With TASK, we obtain for an O-vacancy–H complex near the interface of SiO2 on the basal polar faces of 4H-SiC (5.0 Å into the amorphous SiO2 from interface 1, the Si face, (0001), of 4H-SiC against SiO2) (remark: one site in one model; one charge is only metastable; the passivant doesn't stay bonded at the defect; its depth differs with its charge; the same calculation in HSE06 missed its lab check) a +3/+2 CTL referenced to the 4H-SiC VBM of -0.05 eV, a +3/+1 CTL referenced to the 4H-SiC VBM of -1.87 eV and a +2/+1 CTL referenced to the 4H-SiC VBM of -3.69 eV.